{"compound": "intermetallic Ta4Mn3Os", "space_group": "Pmmm, No. 47", "system": "(112)-oriented surface, treated as non-magnetic", "method": "r2SCAN meta-GGA", "specific surface energy [J/m2]": 3.06}